Calculated properties

When In substituting for Ge in LaMnGe in P4/nmm (1 in 8) is calculated with PET-OMat-S (machine-learned potential), the ΔE_sub is 1.3 eV.
We ran r²SCAN on cubic VWMoRu in F4̄3m and found that its unit-cell parameter a is 6.156 angstrom, its theoretical density is 12.29 g/cm³, its mean NN distance is 2.666 angstrom and its closest atom–atom distance is 2.666 angstrom.
We ran HSE06+D3 on the neutral selenium self-interstitial (Seᵢ) in trigonal In₂SeS in P3m1 (36-atom host supercell) and found that its calculated largest eigenvalue gap in the neighborhood of the Fermi level is 1.368 eV and its calculated E_LUMO − E_HOMO is 1.368 eV.
When a (001) film of RbTiSe2 (about 8 Å thick (on the ordered crystal's own axes), with Te for the outermost Se) is calculated with PBEsol, the mean NN distance is 2.703 angstrom, the thickness between the outermost atoms is 7.274 angstrom and the distance from a substituted site to the nearest host atom in the film is 2.523 angstrom.
When orthorhombic GeO in Pca2₁ is calculated with HSEsol, the calculated direct gap Eg,dir is 2.730 eV and the orientationally averaged effective hole mass (harmonic average) is 0.927 m₀.
When orthorhombic BiMnO₃ is calculated with PBEsol, the electronic density of states near the Fermi level (within about 0.4 eV) is 0.189 states/eV per atom, the electron spin polarization in an energy window around EF is 55.49 % and the maximum atom-resolved spin moment is 3.414 μ_B. In the lab, BiMnO3 (monoclinic perovskite, C2) shows an ordered moment of 3.2 μB (for Mn, 20 K, neutron powder diffraction).
When a neutral K vacancy (site 2 of 3) in CsK3Au2Sb2 in Pm (32-atom cell) is calculated with PBEsol, the calculated largest eigenvalue gap in the neighborhood of the Fermi level is 0.830 eV and the calculated E_LUMO − E_HOMO is 0.000 eV.
When the (100) surface of tetragonal Ba₂IrO₄ in I4/mmm (film 10.0 angstroms in thickness) is calculated with PBEsol, the workfunction is 3.3 eV.
We ran r²SCAN on bismuth replacing cadmium (Bi_Cd) (site 2 of 3) in triclinic Cd₂HgS₃ in P1 (site fraction 1/12) and found that its unit-cell parameter a is 5.944 angstrom, its unit cell dimension b is 7.270 angstrom, its cell length c is 8.413 angstrom, its ⟨d⟩ from the doped site to its 4 NNs is 2.716 angstrom and its ΔV/V (per-atom volumes) is 2.505 %.
We ran LDA on Pt substituting for Ni in PdNiZn5 in P4/mmm (1 in 4) and found that its electronic density of states near the Fermi level (within about 0.4 eV) is 0.318 states/eV per atom.
When the (100) surface of RuSeTe in P21/c (12.3 Å film) is calculated with r²SCAN, the ionization potential is 4.7 eV.
We ran MACE-MPA-0 (machine-learned potential) on the (10-10) surface of ScCuIn in P-62m (19.0 Å film) and found that its γ_surf is 1.2 J/m^2.
We ran PBEsol on a neutral iridium vacancy (V_Ir) in orthorhombic IrNi₅ in Amm2 (36-atom host supercell) and found that its electronic density of states near the Fermi level (within about 0.4 eV) is 1.604 states/eV per atom, its electron spin polarization in an energy window around EF is -47.11 %, its net spin magnetization integrated over the cell is 21.3 μ_B and its maximum atom-resolved spin moment is 0.769 μ_B.
When a neutral indium vacancy (V_In) (site 1 of 2) in tetragonal ZrIn₃ in I4/mmm (36-atom host supercell) is calculated with HISS, the electronic density of states near the Fermi level (within about 0.4 eV) is 0.362 states/eV per atom.
When the (010) surface of orthorhombic SrN₆ in Fddd (film 14.4 angstroms in thickness) is calculated with HSE06, the γ_surf is 0.3 J/m^2.
When arsenic replacing silicon (As_Si) in tetragonal ZrSiO₄ in I4₁/amd (site fraction 1/6) is calculated with HLE17, the net spin magnetization integrated over the cell is 0.999 μ_B and the maximum atom-resolved spin moment is 0.202 μ_B.